Simulation summary

Crystal & System & Functional & Remark & Local s spin magnetization inside the PAW sphere [electrons] & p-projected spin density integrated over the atomic PAW sphere [electrons] \\
\hline
amorphous InGaZnO4 & O atom (neighbours Ga at 1.86 Å (which has 4 O), In at 2.22 Å (4 O), In at 2.25 Å (6 O); 2.78 Å from the defect) at an O vacancy (charge +1; the missing O was bonded to 2 In and 2 Zn; nearest metals In at 2.1 Å, Zn at 2.4 Å, In at 2.4 Å, Zn at 2.8 Å and Zn at 3.8 Å) & HSE06 on r²SCAN geometries & a learned potential made the glass; it may ionize in a larger cell; this form is never the stable one in HSE06 & 0.016 & 0.041 \\